Task: estimate the HISS result for Cu1 F1 S1 Sr1 (100) [P4/nmm] (film thickness 17.5 Å).
Answer: ionisation energy 4.7 eV